Within GLLB-SC, cubic SnSrO3 is found to have a conduction-band effective mass of 0.26 m_0.
Within r2SCAN, IrWO4 (Cmmm) (under biaxial strain of -1% in the (100) plane) is found to have an average volume per atom of 11.0 Å³ per atom.